Calculated properties

Within G0W0@ωB97X-D3(BJ)//ωB97X-D3(BJ), gaseous YCl3(C2H4) (name: trichloro(ethylene)yttrium) (remark: not checked against measurements) is found to have a BE of occupied level 7 (levels counted from the highest, degeneracies grouped) of 16.7 eV, a BE of occupied level 8 (levels counted from the highest, degeneracies grouped) of 18.2 eV, a BE of occupied level 9 (levels counted from the highest, degeneracies grouped) of 21.4 eV, a BE of occupied level 10 (levels counted from the highest, degeneracies grouped) of 23.8 eV, a BE of occupied level 11 (levels counted from the highest, degeneracies grouped) of 26.5 eV and a BE of occupied level 12 (levels counted from the highest, degeneracies grouped) of 33.5 eV.